GGA-PBEsol gives V3Cu2 (I4/mmm) an elastic constant C33 of 303.4 GPa, an elastic constant C44 of 67.49 GPa, a Poisson's ratio (Hill average) of 0.329, a longitudinal speed of sound in a polycrystal of 6.190 km/s, a transverse speed of sound in a polycrystal of 3.122 km/s and an elastic Debye temperature of 451.1 K. GGA-PBEsol predicts that Hf6VCN6 (No. 139) has an elastic constant C33 of 530.1 GPa, an elastic constant C44 of 128.2 GPa and a Poisson's ratio (Hill average) of 0.247. r²SCAN gives LaNiPt3Ga6 (No. 187) an elastic constant C33 of 183.7 GPa, an elastic constant C44 of 60.62 GPa, a Poisson's ratio (Hill average) of 0.343, a longitudinal speed of sound in a polycrystal of 4.332 km/s, a transverse speed of sound in a polycrystal of 2.119 km/s and an elastic Debye temperature of 277.6 K. GGA-PBEsol gives Nb4ZnSnC2 (No. 187) an elastic constant C33 of 263.7 GPa, an elastic constant C44 of 104.6 GPa, a Poisson's ratio (Hill average) of 0.262, a longitudinal speed of sound in a polycrystal of 6.147 km/s, a transverse speed of sound in a polycrystal of 3.491 km/s and an elastic Debye temperature of 469.8 K. rVV10 predicts that In2SeS (P63mc) has an elastic constant C33 of 39.45 GPa, an elastic constant C44 of 9.65 GPa and a Poisson's ratio (Hill average) of 0.289. GGA-PBEsol predicts that TiNi4P2 (No. 136) has an elastic constant C33 of 311.1 GPa, an elastic constant C44 of 99.46 GPa, a Poisson's ratio (Hill average) of 0.332, a longitudinal speed of sound in a polycrystal of 6.748 km/s, a transverse speed of sound in a polycrystal of 3.385 km/s and an elastic Debye temperature of 502.3 K. GGA-PBEsol predicts that Ag2ZnBr4 (No. 111) has an elastic constant C33 of 21.76 GPa, an elastic constant C44 of 9.62 GPa, a highest zone-centre vibration of the computed cell of 212.9 cm⁻¹, a Poisson's ratio (Hill average) of 0.362, a longitudinal speed of sound in a polycrystal of 2.172 km/s and a transverse speed of sound in a polycrystal of 1.011 km/s. GGA-PBEsol gives CaLaPd4Ga2 (P-6m2) an elastic constant C33 of 92.34 GPa, an elastic constant C44 of 27.70 GPa, a Poisson's ratio (Hill average) of 0.314, a longitudinal speed of sound in a polycrystal of 3.964 km/s, a transverse speed of sound in a polycrystal of 2.065 km/s and an elastic Debye temperature of 256.2 K. GGA-PBEsol gives Nb4AlB (No. 124) an elastic constant C33 of 326.6 GPa, an elastic constant C44 of 136.5 GPa, a Poisson's ratio (Hill average) of 0.267, a longitudinal speed of sound in a polycrystal of 6.697 km/s, a transverse speed of sound in a polycrystal of 3.777 km/s and an elastic Debye temperature of 504.6 K. GGA-PBEsol predicts that LaRuSn3 (No. 107) has an elastic constant C33 of 130.0 GPa, an elastic constant C44 of 22.96 GPa, a Poisson's ratio (Hill average) of 0.339, a longitudinal speed of sound in a polycrystal of 3.990 km/s, a transverse speed of sound in a polycrystal of 1.971 km/s and an elastic Debye temperature of 226.8 K. GGA-PBEsol predicts that CaPd2SiP (No. 107) has an elastic constant C33 of 206.8 GPa, an elastic constant C44 of 59.64 GPa, a Poisson's ratio (Hill average) of 0.333, a longitudinal speed of sound in a polycrystal of 5.463 km/s, a transverse speed of sound in a polycrystal of 2.733 km/s and an elastic Debye temperature of 358.1 K. GGA-PBEsol gives Pd3AuP8 (No. 148) an elastic constant C33 of 227.8 GPa, an elastic constant C44 of 96.71 GPa and a Poisson's ratio (Hill average) of 0.294. GGA-PBEsol gives W4Ir5Zn (No. 123) an elastic constant C33 of 466.8 GPa, an elastic constant C44 of 210.2 GPa, a Poisson's ratio (Hill average) of 0.271, a longitudinal speed of sound in a polycrystal of 5.243 km/s, a transverse speed of sound in a polycrystal of 2.941 km/s and an elastic Debye temperature of 399.8 K. r²SCAN gives AgAl5Se8 (P-42m) an elastic constant C33 of 47.63 GPa, an elastic constant C44 of 17.93 GPa, a Poisson's ratio (Hill average) of 0.285, a longitudinal speed of sound in a polycrystal of 3.954 km/s, a transverse speed of sound in a polycrystal of 2.169 km/s and an elastic Debye temperature of 246.3 K. GGA-PBEsol predicts that MgLaIrGe2 (No. 119) has an elastic constant C33 of 189.7 GPa, an elastic constant C44 of 72.81 GPa, a Poisson's ratio (Hill average) of 0.271, a longitudinal speed of sound in a polycrystal of 4.680 km/s, a transverse speed of sound in a polycrystal of 2.623 km/s and an elastic Debye temperature of 324.5 K. LDA predicts that BaCa3Sb2O (I4mm) has an elastic constant C33 of 54.33 GPa, an elastic constant C44 of 22.11 GPa, a highest zone-centre vibration of the computed cell of 323.6 cm⁻¹, a Poisson's ratio (Hill average) of 0.246, a longitudinal speed of sound in a polycrystal of 4.257 km/s and a transverse speed of sound in a polycrystal of 2.472 km/s. GGA-PBEsol predicts that MgNi2In4 (No. 166) has an elastic constant C33 of 102.0 GPa, an elastic constant C44 of 30.82 GPa, a Poisson's ratio (Hill average) of 0.314, a longitudinal speed of sound in a polycrystal of 3.898 km/s, a transverse speed of sound in a polycrystal of 2.031 km/s and an elastic Debye temperature of 247.9 K. GGA-PBEsol predicts that La6In2Sb (P-62m) has an elastic constant C33 of 41.94 GPa, an elastic constant C44 of 14.23 GPa, a Poisson's ratio (Hill average) of 0.392, a longitudinal speed of sound in a polycrystal of 2.917 km/s, a transverse speed of sound in a polycrystal of 1.228 km/s and an elastic Debye temperature of 130.3 K. GGA-PBEsol predicts that CaCuSn (No. 189) has an elastic constant C33 of 83.58 GPa, an elastic constant C44 of 46.61 GPa, a Poisson's ratio (Hill average) of 0.255, a longitudinal speed of sound in a polycrystal of 4.336 km/s, a transverse speed of sound in a polycrystal of 2.488 km/s and an elastic Debye temperature of 297.9 K. r²SCAN predicts that Mg2AgInSe4 (No. 121) has an elastic constant C33 of 59.67 GPa, an elastic constant C44 of 22.57 GPa, a Poisson's ratio (Hill average) of 0.360, a longitudinal speed of sound in a polycrystal of 3.982 km/s, a transverse speed of sound in a polycrystal of 1.862 km/s and an elastic Debye temperature of 207.8 K. GGA-PBEsol predicts that HfGeO4 (No. 141) has an elastic constant C33 of 464.0 GPa, an elastic constant C44 of 92.22 GPa, a Poisson's ratio (Hill average) of 0.315, a longitudinal speed of sound in a polycrystal of 6.686 km/s, a transverse speed of sound in a polycrystal of 3.475 km/s and an elastic Debye temperature of 513.0 K. GGA-PBEsol gives Ta4CoAl (No. 124) an elastic constant C33 of 386.0 GPa, an elastic constant C44 of 95.10 GPa, a Poisson's ratio (Hill average) of 0.290, a longitudinal speed of sound in a polycrystal of 4.903 km/s, a transverse speed of sound in a polycrystal of 2.666 km/s and an elastic Debye temperature of 350.6 K. r²SCAN predicts that Ta2NbSi2 (No. 127) has an elastic constant C33 of 320.5 GPa, an elastic constant C44 of 144.6 GPa, an energy of mixing from Nb3Si2 and Ta3Si2 in the P4/mbm structure of 16.87 meV/atom, a Poisson's ratio (Hill average) of 0.263, a longitudinal speed of sound in a polycrystal of 5.939 km/s and a transverse speed of sound in a polycrystal of 3.371 km/s. HSE gives Mo2Mn3Co (No. 166) an elastic constant C33 of 477.1 GPa, an elastic constant C44 of 90.61 GPa, a Poisson's ratio (Hill average) of 0.340, a longitudinal speed of sound in a polycrystal of 6.899 km/s, a transverse speed of sound in a polycrystal of 3.397 km/s and an elastic Debye temperature of 499.0 K. GGA-PBEsol gives Cs2HfCl5I (No. 107) an elastic constant C33 of 14.87 GPa, an elastic constant C44 of 7.01 GPa, a highest zone-centre vibration of the computed cell of 315.8 cm⁻¹, a Poisson's ratio (Hill average) of 0.264, a longitudinal speed of sound in a polycrystal of 2.110 km/s and a transverse speed of sound in a polycrystal of 1.195 km/s. GGA-PBEsol gives SrMg2P2O8 (No. 147) an elastic constant C33 of 116.1 GPa, an elastic constant C44 of 24.99 GPa, a Poisson's ratio (Hill average) of 0.344, a longitudinal speed of sound in a polycrystal of 6.298 km/s, a transverse speed of sound in a polycrystal of 3.068 km/s and an elastic Debye temperature of 422.8 K. LDA gives Sc2CuAl (No. 123) an elastic constant C33 of 124.1 GPa, an elastic constant C44 of 75.93 GPa and a Poisson's ratio (Hill average) of 0.280. GGA-PBEsol gives Rh5Pt3 (No. 123) an elastic constant C33 of 429.6 GPa, an elastic constant C44 of 166.9 GPa, a Poisson's ratio (Hill average) of 0.294, a longitudinal speed of sound in a polycrystal of 5.441 km/s, a transverse speed of sound in a polycrystal of 2.940 km/s and an elastic Debye temperature of 404.7 K. r²SCAN gives MgSeO4 (No. 82) an elastic constant C33 of 17.86 GPa, an elastic constant C44 of 5.51 GPa, a Poisson's ratio (Hill average) of 0.272, a longitudinal speed of sound in a polycrystal of 2.926 km/s, a transverse speed of sound in a polycrystal of 1.638 km/s and an elastic Debye temperature of 205.2 K. HSE gives Ti7VC4 (R3m) an elastic constant C33 of 323.3 GPa, an elastic constant C44 of 60.11 GPa and a Poisson's ratio (Hill average) of 0.297. GGA-PBEsol predicts that ZrTi2Fe3 (No. 123) has an elastic constant C33 of 354.4 GPa, an elastic constant C44 of 60.11 GPa, a Poisson's ratio (Hill average) of 0.318, a longitudinal speed of sound in a polycrystal of 6.409 km/s, a transverse speed of sound in a polycrystal of 3.308 km/s and an elastic Debye temperature of 464.8 K. GGA-PBEsol gives YTi2Co2 (I4/mmm) an elastic constant C33 of 178.5 GPa, an elastic constant C44 of 38.46 GPa, a Poisson's ratio (Hill average) of 0.360, a longitudinal speed of sound in a polycrystal of 5.491 km/s, a transverse speed of sound in a polycrystal of 2.570 km/s and an elastic Debye temperature of 339.6 K.